First-principles data

Calculations on Ti3V2 in R-3m with MACE-MPA-0 (machine-learned potential) (remark: without LO-TO splitting) yield an ω_max(Γ) of 224 cm-1.
Calculations on C15 HfW₂ with PET-OMat-S (machine-learned potential) (remark: without LO-TO splitting) yield an ω_max(Γ) of 268 cm-1.
Calculations on Sr₂CuPBi in P2₁/m with PBEsol (remark: without LO-TO splitting) yield an ω_max(Γ) of 377 cm-1.
Calculations on LaNi₂N₄ in I4₁/a with PBEsol (remark: without LO-TO splitting) yield an ω_max(Γ) of 679 cm-1.
With PBEsol, we obtain for Y₂SiSe in R-3m (remark: without LO-TO splitting) an ω_max(Γ) of 313 cm-1.
Calculations on Sc₂Cu₂Ga in P4/mbm with PET-MAD-S 1.6 (machine-learned potential) (remark: without LO-TO splitting) yield an ω_max(Γ) of 264 cm-1.
Calculations on Ta₄Co in I4/m with MACE-MPA-0 (machine-learned potential) (remark: without LO-TO splitting) yield an ω_max(Γ) of 142 cm-1.
With SevenNet-l3i5 (machine-learned potential), we obtain for AgSbO2 in R-3m (remark: without LO-TO splitting) an ω_max(Γ) of 625 cm-1.